DFT results

Cr2O3F [Cc, No. 9] was studied in r2SCAN+U+rVV10, where its maximum local moment m_max equals 2.13 μ_B, its saturation magnetic polarisation J_s equals 0.98 T, its absolute spin polarisation at the Fermi level equals 100 % and its E(lowest non-FM order) − E(FM) equals 50.7 meV per magnetic atom.

CoMnRb2H6 [I4/mmm, No. 139] was studied in r2SCAN meta-GGA, where its maximum local moment m_max equals 3.64 μ_B, its saturation magnetic polarisation J_s equals 0.00 T, its absolute spin polarisation at the Fermi level equals 0.0 % and its E(lowest non-FM order) − E(FM) equals -9 meV per magnetic atom.

Within r2SCAN meta-GGA, Al6Fe6Ti [P6/mmm, No. 191] is found to have a maximum local moment m_max of 2.19 μ_B, a saturation magnetic polarisation J_s of 0.78 T, an absolute spin polarisation at the Fermi level of 16 % and an E(lowest non-FM order) − E(FM) of 14 meV per magnetic atom.

Within r2SCAN+rVV10, EuSO3 [P21/m, No. 11] (remark: the magnetic order is undecided) is found to have a maximum local moment m_max of 6.79 μ_B, a saturation magnetic polarisation J_s of 1.20 T and an E(lowest non-FM order) − E(FM) of 1 meV per magnetic atom.

Within r2SCAN meta-GGA, Pt8RuMn [P4/m, No. 83] is found to have a maximum local moment m_max of 4.02 μ_B, a saturation magnetic polarisation J_s of 0.00 T, an absolute spin polarisation at the Fermi level of 0.0 % and an E(lowest non-FM order) − E(FM) of -13 meV per magnetic atom.

Within r2SCAN meta-GGA, Mn3As [Cmcm, No. 63] is found to have a maximum local moment m_max of 3.60 μ_B, a saturation magnetic polarisation J_s of 0.00 T, an absolute spin polarisation at the Fermi level of 0.0 % and an E(lowest non-FM order) − E(FM) of -93 meV per magnetic atom.

Within r2SCAN+U, Mo2WCrO6 [R3, No. 146] is found to have a maximum local moment m_max of 2.44 μ_B, a saturation magnetic polarisation J_s of 0.00 T and an E(lowest non-FM order) − E(FM) of -217 meV per magnetic atom.

Mn2Bi2Sr3O9 [Fmm2, No. 42] was studied in r2SCAN meta-GGA (remark: the magnetic order is undecided), where its maximum local moment m_max equals 3.08 μ_B, its saturation magnetic polarisation J_s equals 0.38 T, its absolute spin polarisation at the Fermi level equals 37 % and its E(lowest non-FM order) − E(FM) equals 0.0 meV per magnetic atom.

Within r2SCAN meta-GGA, Ru11Hf5B4 [P4/m, No. 83] is found to have a maximum local moment m_max of 1.20 μ_B, a saturation magnetic polarisation J_s of 0.00 T, an absolute spin polarisation at the Fermi level of 0.0 % and an E(lowest non-FM order) − E(FM) of -38 meV per magnetic atom.

Within r2SCAN+U, V5MgO6 [R-3m, No. 166] is found to have a maximum local moment m_max of 2.15 μ_B, a saturation magnetic polarisation J_s of 0.00 T and an E(lowest non-FM order) − E(FM) of -449 meV per magnetic atom.

Within r2SCAN+U, WICl2 [Ama2] is found to have a maximum local moment m_max of 1.92 μ_B, a saturation magnetic polarisation J_s of 0.00 T and an E(lowest non-FM order) − E(FM) of -30 meV per magnetic atom.

Within r2SCAN meta-GGA, HfV2N [P4/nmm] is found to have a maximum local moment m_max of 1.32 μ_B, a saturation magnetic polarisation J_s of 0.00 T and an absolute spin polarisation at the Fermi level of 0.0 %.